| Formula | Space group | System | Method | Remark | Result |
|---|---|---|---|---|---|
| Sr3YCoO6 | R-3c | at 300 K | r²SCAN+U | - | frequency below which heat is carried in 100 nm grains (50%) 96 cm-1; frequency below which heat is carried in 100 nm grains (90%) 229 cm-1 |
| Al2CTe | I-42d | - | r²SCAN with spin–orbit coupling | The undoped crystal's own electrons and holes change the coefficient by 10 μV/K or more up to 10¹⁸ per cm³ at 900 K, and the second set's often at heavier doping and lower temperature too. Those values hang on the gap, and on giving electrons and holes the same relaxation time. r2SCAN usually makes a gap too narrow. HSE06 gives these bands a gap of 1.26 eV | undoped conductivity over relaxation time (a, 600 K) 0.00047 ×10¹⁸ per Ω m s; undoped conductivity over relaxation time (a, 900 K) 0.022 ×10¹⁸ per Ω m s; undoped conductivity over relaxation time (c, 600 K) 0.00029 ×10¹⁸ per Ω m s; undoped conductivity over relaxation time (c, 900 K) 0.014 ×10¹⁸ per Ω m s |